compound; space group; theory; enthalpy of mixing ΔH_mix from the P4/mmm end members Rh3CoGa4 and Rh3CuGa4 [meV atom⁻¹]
Rh6CoCuGa8; I4/mmm; MACE-MPA-0 (machine-learned potential); 4.819